{"formula": "an O vacancy with 2 N in place of 2 O beside it near the interface of amorphous SiO2 on amorphous InGaZnO4", "case": "0.8 Å into the amorphous InGaZnO4 from interface 1", "xc": "r2SCAN", "remark": "one site in one model; includes a wider rearrangement of the stack; an unsure charge correction; the same calculation in HSE06 missed its lab check", "+4/0 trap level above the valence band edge of amorphous InGaZnO₄ [eV]": 0.89}
{"formula": "an O vacancy near the interface of amorphous HfO2 on amorphous InGaZnO4", "case": "4.0 Å into the amorphous InGaZnO4 from interface 1, at a site bonded to 3 Ga", "xc": "r2SCAN", "remark": "one site in one model; one charge is only metastable; the glass itself may hold the carrier; includes a wider rearrangement of the stack; not converged with the cell's size; a lower structure may be missing; the same calculation in HSE06 missed its lab check", "+2/+1 trap level above the valence band edge of amorphous InGaZnO₄ [eV]": 2.43, "+2/0 trap level above the valence band edge of amorphous InGaZnO₄ [eV]": 1.91}
{"formula": "O vacancy with added S near the amorphous Al₂O₃/amorphous InGaZnO₄ interface", "case": "0.7 Å into the amorphous InGaZnO4 from interface 2", "xc": "TASK", "remark": "one site in one model; a metastable level in HSE06; the glass itself may hold the carrier; a nearby site is lower; a lower state of another sort isn't counted; includes a wider rearrangement of the stack; the same calculation in HSE06 missed its lab check", "+2/+1 trap level above the valence band edge of amorphous InGaZnO₄ [eV]": 0.79}